* RuRhSn4 (I422): DFT-LDA (remark: doubtful) density of states within about 0.4 eV of the Fermi level 0.491 states/eV per atom
* LuNiZn4 (P-6m2): MACE-MPA-0 (machine-learned potential) formation energy -0.33 eV per atom
* MgPtAgIn (F-43m): SG4 (remark: without LO-TO splitting) highest zone-center phonon frequency 243 cm⁻¹
* Al5AsSb4 (I-4m2): r²SCAN elastic constant C13 43.15 GPa, elastic constant C33 90.04 GPa, elastic constant C44 43.35 GPa, Poisson's ratio (Hill average) 0.257, Vickers hardness (empirical estimate) 5.179 GPa, longitudinal speed of sound in a polycrystal 5.048 km/s
* CuPSe (Pmn21): MACE-MPA-0 (machine-learned potential) volume 18.0 Å³ per atom
* TiFeCuIn (F-43m): DFT-LDA (remark: not the ground state) volume 13.7 Å³ per atom
* MgLa3Y2 (P4/mmm): MACE-MPA-0 (machine-learned potential) (remark: without LO-TO splitting) highest zone-center phonon frequency 185 cm⁻¹
* HgO2 (Pa-3), 5 GPa: MACE-MPA-0 (machine-learned potential) (remark: without LO-TO splitting) highest zone-center phonon frequency 744 cm⁻¹
* WIr2 (Cmcm): GGA-PBEsol calculated band gap 0.00 eV
* Ba2CuO2F (R-3m): GGA-PBEsol elastic constant C33 50.41 GPa, elastic constant C44 13.29 GPa, Poisson's ratio (Hill average) 0.377, longitudinal speed of sound in a polycrystal 3.640 km/s, transverse speed of sound in a polycrystal 1.620 km/s, elastic Debye temperature 197.1 K
* Ba4SeTe3 (Pmmm), at 3 GPa: r²SCAN calculated smallest direct gap 1.861 eV
* CsGaSe2 (C2): GGA-PBEsol mean electron effective mass 0.30 electron masses
* Ge5SSe2Te2 (R3m): ωB97X (remark: doubtful: the k-mesh, or the interpolation on it, may be too coarse) calculated smallest direct gap 6.407 eV
* Na2ThP2 (P-3m1), +1.5% uniaxial strain along [0001]: r²SCAN (remark: without LO-TO splitting) highest zone-center phonon frequency 268 cm⁻¹
* Mg2SO (Cmmm), [010]–[100] shear strain: +3.6%: GGA-PBEsol static dielectric constant 6.9
* Ba2Ga2Al2Se5S3 (P1): r2SCAN+D4 formation energy -1.48 eV per atom